Simulation summary

| Crystal | Case | Method | Remark | Result |
|---|---|---|---|---|
| single Sb atom on freestanding pristine hexagonal bilayer SiO₂ | initial adsorption site, periodic layer of 84 atoms per supercell | HSE06+rVV10 on r2SCAN+rVV10 geometries | - | highest filled level relative to the vacuum (on the atom's side) -6.04 eV; lowest empty level relative to the vacuum (on the atom's side) -2.97 eV |
| one Au atom on free-standing monolayer 1H-WSe2 with two neighbouring empty Se columns | where it lands, in a periodic sheet of 77 atoms | r2SCAN+rVV10 | - | highest filled level relative to the vacuum (on the atom's side) -4.93 eV; lowest empty level relative to the vacuum (on the atom's side) -4.51 eV |
| Cu adatom on free-standing 1H-MoS₂ monolayer with a θ = 21.8° 5-7 tilt GB featuring Mo-Mo bonds | initial adsorption site, periodic layer of 120 atoms per supercell | r2SCAN+rVV10 | the cell has a second, opposite boundary | highest filled level relative to the vacuum (on the atom's side) -5.38 eV; lowest empty level relative to the vacuum (on the atom's side) -5.25 eV |
| Pd adatom on free-standing 1H-phase MoS₂ monolayer with three missing S columns about a single ring | initial adsorption site, periodic layer of 75 atoms per supercell | HSE06+rVV10 on r2SCAN+rVV10 geometries | - | highest filled level relative to the vacuum (on the atom's side) -6.04 eV; lowest empty level relative to the vacuum (on the atom's side) -5.31 eV |
| single Mg atom on freestanding 1T-HfS₂ monolayer with one S vacancy in the top S layer | deposited from above, final relaxed position, 47 atoms in the periodic sheet | r2SCAN+rVV10 | the spin state depends on the k-mesh | highest filled level relative to the vacuum (on the atom's side) -4.68 eV; lowest empty level relative to the vacuum (on the atom's side) -4.59 eV |
| one Y atom on a free-standing 1H-MoS₂ sheet with an O impurity on one S site of the upper surface | deposited from above, final relaxed position, 81 atoms in the periodic sheet | HSE06+rVV10 on r2SCAN+rVV10 geometries | - | highest filled level relative to the vacuum (on the atom's side) -4.29 eV; lowest empty level relative to the vacuum (on the atom's side) -3.58 eV |
| single Fe atom on freestanding monolayer 1H-WSe₂ with a V_W defect | deposited from above, final relaxed position, 80 atoms in the periodic sheet | r2SCAN+rVV10 | - | highest filled level relative to the vacuum (on the atom's side) -4.89 eV; lowest empty level relative to the vacuum (on the atom's side) -4.51 eV |
| one Ni atom on free-standing pristine monolayer 1H-MoSe2 | where it lands, in a periodic sheet of 81 atoms | r2SCAN+rVV10 | - | highest filled level relative to the vacuum (on the atom's side) -5.33 eV; lowest empty level relative to the vacuum (on the atom's side) -3.90 eV |
| Sn single atom on defective free-standing 1H-WSe₂ monolayer with a four-atom vacancy (1 W + 3 neighbouring Se) cut from the upper side | deposited from above, final relaxed position, 77 atoms in the periodic sheet | r2SCAN+rVV10 | - | highest filled level relative to the vacuum (on the atom's side) -4.91 eV; lowest empty level relative to the vacuum (on the atom's side) -4.51 eV |
| single Zr adatom on a free-standing pristine 1H-WS₂ monolayer | initial adsorption site, periodic layer of 81 atoms per supercell | HSE06+rVV10 on r2SCAN+rVV10 geometries | - | highest filled level relative to the vacuum (on the atom's side) -3.97 eV; lowest empty level relative to the vacuum (on the atom's side) -3.40 eV |
| one Mo atom on free-standing monolayer 1H-MoS2 with Nb in place of one Mo | initial adsorption site, periodic layer of 81 atoms per supercell | r2SCAN+rVV10 | - | highest filled level relative to the vacuum (on the atom's side) -5.11 eV; lowest empty level relative to the vacuum (on the atom's side) -4.01 eV |
| Mg single atom on defective free-standing 1H-WSe₂ monolayer with a four-atom vacancy (1 W + 3 neighbouring Se) cut from the upper side | deposited from above, final relaxed position, 77 atoms in the periodic sheet | HSE06+rVV10 on r2SCAN+rVV10 geometries | - | highest filled level relative to the vacuum (on the atom's side) -5.41 eV; lowest empty level relative to the vacuum (on the atom's side) -4.52 eV |
| one Zr atom on free-standing pristine monolayer 1H-MoSe2 | where it lands, in a periodic sheet of 81 atoms | HSE06+rVV10 on r2SCAN+rVV10 geometries | - | highest filled level relative to the vacuum (on the atom's side) -4.02 eV; lowest empty level relative to the vacuum (on the atom's side) -3.43 eV |
| Ir single atom + 2 V_Se2 (adjacent columns) in free-standing 1H-MoSe₂ monolayer | initial adsorption site, periodic layer of 77 atoms per supercell | HSE06+rVV10 on r2SCAN+rVV10 geometries | - | highest filled level relative to the vacuum (on the atom's side) -5.55 eV; lowest empty level relative to the vacuum (on the atom's side) -4.69 eV |
| one Co atom on free-standing monolayer 1H-WS2 with two neighbouring S vacancies in the upper face | where it lands from above, in a periodic sheet of 79 atoms | r2SCAN+rVV10 | - | highest filled level relative to the vacuum (on the atom's side) -5.41 eV; lowest empty level relative to the vacuum (on the atom's side) -4.43 eV |
| one Hf atom on free-standing pristine monolayer 1H-MoS2 | where it lands, in a periodic sheet of 81 atoms | HSE06+rVV10 on r2SCAN+rVV10 geometries | - | highest filled level relative to the vacuum (on the atom's side) -4.63 eV; lowest empty level relative to the vacuum (on the atom's side) -3.91 eV |
| one Ni atom on a perfect, vacancy-free 1T-HfS₂ ML sheet (freestanding) | initial adsorption site, periodic layer of 48 atoms per supercell | HSE06+rVV10 on r2SCAN+rVV10 geometries | - | highest filled level relative to the vacuum (on the atom's side) -6.56 eV; lowest empty level relative to the vacuum (on the atom's side) -4.86 eV |
| lone platinum atom on a free-standing one-layer 1H-MoS₂ membrane with one vacant S column (two S atoms missing) | initial adsorption site, periodic layer of 79 atoms per supercell | r2SCAN+rVV10 | - | highest filled level relative to the vacuum (on the atom's side) -5.92 eV; lowest empty level relative to the vacuum (on the atom's side) -4.66 eV |
| one Al atom on free-standing monolayer h-BN with a four-atom hole (one N and its three neighbours) | where it lands, in a periodic sheet of 68 atoms | HSE06+rVV10 on r2SCAN+rVV10 geometries | - | highest filled level relative to the vacuum (on the atom's side) -6.60 eV; lowest empty level relative to the vacuum (on the atom's side) -4.60 eV |
| single Ca atom on freestanding monolayer 1H-WSe₂ with a V_W defect | deposited from above, final relaxed position, 80 atoms in the periodic sheet | HSE06+rVV10 on r2SCAN+rVV10 geometries | - | highest filled level relative to the vacuum (on the atom's side) -4.45 eV; lowest empty level relative to the vacuum (on the atom's side) -3.70 eV |
| free-standing monolayer 1H-MoTe2 with one Mo vacancy | periodic sheet model, 62 atoms per supercell | r2SCAN+rVV10 | - | highest filled level relative to the vacuum -4.87 eV; lowest empty level relative to the vacuum -4.43 eV |
| single Zn atom on Se-deficient freestanding monolayer 1H-WSe₂, two neighbouring Se atoms removed from the top surface | deposited from above, final relaxed position, 79 atoms in the periodic sheet | HSE06+rVV10 on r2SCAN+rVV10 geometries | - | highest filled level relative to the vacuum (on the atom's side) -5.05 eV; lowest empty level relative to the vacuum (on the atom's side) -4.17 eV |
| one Mn atom on free-standing monolayer 1H-MoTe2 with O in place of one Te of the upper face | where it lands from above, in a periodic sheet of 63 atoms | HSE06+rVV10 on r2SCAN+rVV10 geometries | - | highest filled level relative to the vacuum (on the atom's side) -4.82 eV; lowest empty level relative to the vacuum (on the atom's side) -3.83 eV |
| lone gold atom on a free-standing one-layer 1H-MoS₂ membrane with one vacant S column (two S atoms missing) | initial adsorption site, periodic layer of 79 atoms per supercell | r2SCAN+rVV10 | - | highest filled level relative to the vacuum (on the atom's side) -5.10 eV; lowest empty level relative to the vacuum (on the atom's side) -4.57 eV |